DFT results

## GeSi$_3$ (space group P-4m2), point defect Al$_\text{Ge}$, ordered alloy
HSE06 hybrid DFT results
remark: this method missed its lab check
highest stable charge state: 0.00 e
lower end of the stable charge-state range: -1 e

## gas-phase dissociative ionization e⁻ + GaMePh → GaMe⁺ + Ph + 2 e⁻
r2SCAN-D4//ωB97X-D3(BJ) results
remark: not checked against measurements
thermochemical threshold E$_{th}$(0 K): 9.58 eV